Q: What does PET-MAD-S 1.6 (machine-learned potential) give for Ti2TaNbRu4 in P4/mmm?
A: The elastic constant C44 is 83.85 GPa and the isotropic Poisson ratio (VRH) is 0.285.